First-principles data

Within r2SCAN meta-GGA, tetragonal Nb<sub>4</sub>MoTe<sub>4</sub> in I4/m is found to have a calculated VBM–CBM gap of 0.25 eV.
Within r2SCAN meta-GGA, triclinic In<sub>2</sub>SiO<sub>5</sub> in P-1 is found to have a calculated VBM–CBM gap of 3.04 eV.
Within HSE06 hybrid DFT, orthorhombic Pb<sub>4</sub>ZrTiO<sub>12</sub> in Cmmm is found to have a calculated VBM–CBM gap of 2.29 eV.
triclinic Li<sub>7</sub>AlNb<sub>2</sub>O<sub>10</sub> in P-1 was studied in HSE06 hybrid DFT, where its calculated VBM–CBM gap equals 5.37 eV.
Within r2SCAN+rVV10, orthorhombic La<sub>5</sub>As<sub>4</sub>Se in Immm is found to have a calculated VBM–CBM gap of 0.00 eV.
When Na2Ti3O7 (P21/m) is measured, the optical gap is 3.7 eV (pristine, undoped, UV-vis diffuse reflectance). Within DD-r2SCANH, monoclinic Na<sub>2</sub>Ti<sub>3</sub>O<sub>7</sub> in P2<sub>1</sub>/m is found to have a calculated VBM–CBM gap of 5.79 eV.
tetragonal CePt<sub>2</sub>O<sub>4</sub> in I4<sub>1</sub>/a was studied in r2SCAN+U, where its calculated VBM–CBM gap equals 0.00 eV.
hexagonal Rb<sub>2</sub>Y<sub>3</sub>BO<sub>4</sub>N<sub>2</sub> in P6<sub>3</sub>/mmc was studied in DD-r2SCANH with spin-orbit coupling, where its calculated VBM–CBM gap equals 5.36 eV.
Within HSE06 hybrid DFT, monoclinic Bi<sub>2</sub>O<sub>3</sub>(SeO<sub>4</sub>) in P2<sub>1</sub>/c is found to have a calculated VBM–CBM gap of 1.99 eV.
Within HSE06 hybrid DFT, tetragonal Ca<sub>3</sub>SiO<sub>5</sub> in P4/ncc is found to have a calculated VBM–CBM gap of 5.72 eV.
Within HSE06 hybrid DFT, K2Zn2ZrS5 in Cmc21 is found to have a calculated VBM–CBM gap of 2.52 eV.
AlGeSe in R-3m was studied in G0W0 with spin-orbit coupling, where its calculated VBM–CBM gap equals 1.60 eV.